Calculated properties

Task: estimate the r²SCAN on r²SCAN+rVV10 geometries result for a surface Si atom (bonded to 3 Si, and to B of the adsorbate; 0.1 Å below the adsorbate-free surface's top heavy atom) beside intact adsorbed BMe3 on bare Si(100) p(2×2) surface with tilted dimers (surface coverage 0.85 nm⁻²) (remark: at best metastable, as a reacted form is lower).
Answer: Bader charge of Si (ground state) 0.39 e and Bader charge of Si (with the core hole, counting its charge) -0.99 e